Compound  Space group  System  Theory  Result
InSb3Sn2  I4/mmm, No. 139  119Sn Mössbauer resonance  r²SCAN+rVV10  Sn IS vs. CaSnO3 or SnO2 2.49 mm/s; quadrupolar splitting for Sn 0.04 mm/s
MoNb14Ti  Cmmm, No. 65  -  r2SCAN  g(EF) 1.29 per eV per atom
YbI2  P-3m1  -  r²SCAN+rVV10  in-plane (ab) hole effective mass 27 m₀
AlCo2F8Na  P2/m, No. 10  -  HSE06  magnitude of the largest Co magnetic moment within atomic spheres 2.65 Bohr magnetons
Fr3H5Pt  P4/mbm, No. 127  -  r2SCAN  r²SCAN bandgap excluding SOC 2.07 eV
MgRh2Si  P4/mmm, No. 123  -  r2SCAN  reflectance (λ = 450 nm) 47 %; reflectance (λ = 550 nm) 50 %; reflectance (λ = 633 nm) 53 %; reflectance (λ = 650 nm) 53 %
CaO4Y2  Cmcm, No. 63  -  r2SCAN  incompressibility 130 GPa
C16H30N2NiO10  P-1, No. 2  -  r²SCAN+rVV10  net magnetization 0.049 T
TlPuH2Cl8  P-1  -  r²SCAN+rVV10  abs(m_spin) on Pu (SOC) 2.95 Bohr magnetons; total spin moment (SOC included) 2.86 μB per formula unit
Ba4Cd3Nd2Se10  Cmc21, No. 36  -  r²SCAN+rVV10  mh* along b 0.42 m₀; effective mass of holes in the a direction 1.8 m₀; c-axis hole mass mh,c 15 m₀
Rb2TlMn2Cl7  I4/mmm  -  r²SCAN+U+rVV10  formation energy -1.80 eV per atom
Br2NbO  C2, No. 5  -  r²SCAN+rVV10  C46 -3.0 GPa